DFT results

ZrS2 in P-3m1; PBEsol (remark: doubtful: it includes the strain energy of another functional's geometry); total-energy difference E − E_P42/nmc: -177.3 meV per atom